1. Ni<sub>7</sub>PtSi<sub>8</sub> (space group P-1): DFT-PBEsol formation enthalpy -0.60 eV/atom
2. SO<sub>2</sub> (space group Aea2): r²SCAN+rVV10 formation enthalpy -1.07 eV/atom
3. Ba<sub>4</sub>MgAg<sub>3</sub> (space group Pmm2): DFT-r2SCAN formation enthalpy -0.18 eV/atom
4. HfCo<sub>3</sub>Si<sub>2</sub> (space group Pmmn): DFT-r2SCAN formation enthalpy -0.57 eV/atom